Computed values

We ran r²SCAN ΔSCF on the nearest metal to an H on metal at an O vacancy holding one H (charge -1; with two electrons trapped on metals) in amorphous InGaZnO4 (remark: not checked against measurements; a learned potential made the glass; without the cell's charged background, about 0.2 eV higher per unit of positive charge; most sites may ionize in a larger cell; some sites aren't minima in HSE06; some sites include a lasting rearrangement of the glass; most sites are probably less stable than at charge +1) and found that its Ga 2p ⟨ΔE_b⟩ over 24 Ga sites (zero at the mean Ga binding energy of the film without defects) is -0.18 eV, its lowest Ga 2p binding energy shift among 24 Ga sites with respect to the Ga average in the defect-free film is -0.63 eV, its highest gallium 2p binding-energy shift among the 24 sites occupied by gallium, with that element's mean in the defect-free film taken as zero is 0.22 eV, its Ga 2p core-level binding energy shift relative to the Ga average in the defect-free film, averaged over the 13 sites bonded to 3 O and 1 H is -0.14 eV and its Ga 2p core-level binding energy shift relative to the Ga average in the defect-free film, averaged over the 10 sites bonded to 4 O and 1 H is -0.21 eV.
When a Ga atom (neighbours O at 1.84, 1.89 and 1.90 Å; H at 1.53 Å; nearest metal Zn at 2.83 Å; 1.53 Å from the defect) at an O vacancy holding one H (charge +1; as H on metal; the missing O was bonded to 3 Ga; nearest metals Ga at 1.7 Å, Ga at 2.7 Å, Ga at 2.8 Å, Ga at 3.1 Å and Ga at 3.4 Å) in a-Ga-Zn-O (cation ratio Ga:Zn = 5:1) is calculated with HSE06 ΔSCF on r²SCAN geometries (remark: not checked against measurements; a learned potential made the glass; without the cell's charged background, about 0.2 eV higher per unit of positive charge), the Ga 2p core-level binding energy shift relative to the Ga average in the defect-free film is -0.13 eV.
When the metal atom (of those within 4 Å) whose 1s level changes most at interstitial H (charge +1) in amorphous multicomponent oxide with In, Ga and Zn cations in a mole ratio of 4:1:1 is calculated with LAK ΔSCF on r²SCAN geometries (remark: not checked against measurements; a learned potential made the glass; without the cell's charged background, about 0.2 eV higher per unit of positive charge; some sites aren't minima in HSE06; some sites include a lasting rearrangement of the glass), the Ga 2p ⟨ΔE_b⟩ over 4 Ga sites (zero at the mean Ga binding energy of the film without defects) is 0.18 eV, the lowest Ga 2p binding energy shift among 4 Ga sites with respect to the Ga average in the defect-free film is -0.60 eV, the highest gallium 2p binding-energy shift among the 4 sites occupied by gallium, with that element's mean in the defect-free film taken as zero is 0.62 eV, the In 3d ⟨ΔE_b⟩ over 22 In sites (zero at the mean In binding energy of the film without defects) is 0.24 eV, the lowest In 3d binding energy shift among 22 In sites with respect to the In average in the defect-free film is -0.39 eV and the highest indium 3d binding-energy shift among the 22 sites occupied by indium, with that element's mean in the defect-free film taken as zero is 0.74 eV.
When the zirconium–oxygen complex (Zr_Ga–O_i) in beta-gallium oxide (space group C2/m, #12) (charge -1, on the Ga site with 6 O at 1.94 to 2.07 Å, atom: Ga with 5 O at 1.89 to 1.91 Å, 1.9 Å from the defect) is calculated with PBEsol ΔSCF on r²SCAN geometries (remark: such values missed their lab check, which had only other elements), the ΔE_B(Ga 2p) relative to the same site in the perfect lattice is -0.92 eV and the Ga 2p core-level shift with respect to the site-averaged pristine bulk value is -0.85 eV.
We ran r²SCAN ΔSCF on a Ga atom (neighbours O at 1.84, 1.87, 1.88 and 1.90 Å; nearest metal Ga at 2.96 Å) in amorphous In-Ga-Zn oxide (In:Ga:Zn = 2:3:1) (defect-free, quenched sample 4) (remark: not checked against measurements; a learned potential made the glass) and found that its Ga 2p core-level binding energy shift relative to the Ga average in the defect-free film is 0.38 eV.
When a Ga atom (with a share of the trapped electrons; neighbours O at 1.88, 1.94 and 1.96 Å; nearest metal Ga at 2.59 Å; 1.41 Å from the defect) at an O vacancy (charge 0; the missing O was bonded to 3 Ga and 1 Zn; nearest metals Ga at 1.4 Å, Ga at 1.8 Å, Ga at 2.4 Å, Zn at 2.5 Å and Ga at 3.7 Å) in amorphous multicomponent oxide with In, Ga and Zn cations in a mole ratio of 1:4:1 is calculated with HSE06 ΔSCF on r²SCAN geometries (remark: not checked against measurements; a learned potential made the glass), the Ga 2p core-level binding energy shift relative to the Ga average in the defect-free film is -0.81 eV.
When a Ga atom (with a share of the trapped electrons; neighbours O at 1.85, 1.91 and 1.92 Å; nearest metal Ga at 2.42 Å; 1.53 Å from the defect) at an O vacancy (charge 0; the missing O was bonded to 3 Ga; nearest metals Ga at 1.5 Å, Ga at 1.6 Å, Ga at 2.3 Å, In at 3.5 Å and Ga at 3.7 Å) in a-In-Ga-O (cation ratio In:Ga = 1:5) is calculated with r²SCAN ΔSCF (remark: not checked against measurements; a learned potential made the glass), the Ga 2p core-level binding energy shift relative to the Ga average in the defect-free film is -0.14 eV.
When a Ga atom (with a share of the trapped electrons; neighbours O at 1.87, 1.90 and 1.93 Å; nearest metal Zn at 2.43 Å; 4.28 Å from the defect) at an O vacancy holding one H (charge -1; as H on metal; the missing O was bonded to 1 Ga and 3 Zn; nearest metals Zn at 1.7 Å, Zn at 1.9 Å, Ga at 2.2 Å, Zn at 2.6 Å and Ga at 3.2 Å) in a-Ga-Zn-O (cation ratio Ga:Zn = 1:1) is calculated with r²SCAN ΔSCF (remark: not checked against measurements; a learned potential made the glass; metals trap two of the electrons; without the cell's charged background, about 0.2 eV higher per unit of positive charge), the Ga 2p core-level binding energy shift relative to the Ga average in the defect-free film is -0.93 eV.
When a Ga atom (bonded to 4 N at 1.88 to 2.34 Å; 2.0 Å from the defect's centre; 0.9 Å into the GaN from the interface at the N face (000-1) of GaN) at interstitial H (charge +1; 2.8 Å into the GaN from the interface at the N face (000-1) of GaN) in a stack of pseudomorphic Al0.25Ga0.75N/GaN(0001) is calculated with PBEsol ΔSCF on HSE06 geometries (remark: atoms' shifts narrowly missed their lab check; one small model of the interface; the alloy is an ordered stand-in), the ΔE_B(Ga 2p) with respect to the mean E_B inside the GaN without the defect is 1.01 eV, the initial-state part of ΔE_B(Ga 2p) w.r.t. the mean E_B of interior sites in GaN with the defect absent is 1.14 eV and the final-state contribution to the Ga 2p binding-energy shift relative to the mean line inside defect-free GaN is -0.13 eV.
We ran HSE06 ΔSCF on r²SCAN geometries on Al on Mg's site next to Ga on Mg's site in MgO (space group Fm-3m) (charge 0, atom: Ga with 6 O at 2.28 to 2.34 Å and 5 Mg at 2.93 to 2.95 Å, part of the defect) (remark: such values missed their lab check, which had only other elements) and found that its Ga 2p binding energy minus that of gallium substituting for magnesium in charge state +1 is -2.39 eV.
When a Ga atom (bonded to 3 N at 1.99 to 2.05 Å; 1.8 Å from the defect's centre; 0.6 Å into the GaN from the interface at the Ga face (0001) of GaN) at an O vacancy (charge 0; 1.1 Å into the amorphous Al2O3 from the interface at the Ga face (0001) of GaN) in a stack of Al2O3/GaN(0001) interface is calculated with r²SCAN ΔSCF on HSE06 geometries (remark: atoms' shifts narrowly missed their lab check; one small model of the interface; the glass has partly ordered), the ΔE_B(Ga 2p) with respect to the mean E_B inside the GaN without the defect is -0.19 eV.
We ran HSE06 ΔSCF on r²SCAN geometries on a Ga atom (with a share of the trapped electrons; neighbours O at 1.91, 1.93 and 1.96 Å; nearest metal Zn at 2.37 Å; 2.37 Å from the defect) at an O vacancy holding one H (charge -1; as H on metal; the missing O was bonded to 2 Ga and 1 Zn; nearest metals Zn at 1.8 Å, Ga at 1.8 Å, Ga at 2.4 Å, Ga at 3.0 Å and Ga at 3.2 Å) in a-Ga-Zn-O (cation ratio Ga:Zn = 2:1) (remark: not checked against measurements; a learned potential made the glass; it may ionize in a larger cell; metals trap two of the electrons; without the cell's charged background, about 0.2 eV higher per unit of positive charge) and found that its Ga 2p core-level binding energy shift relative to the Ga average in the defect-free film is -1.19 eV.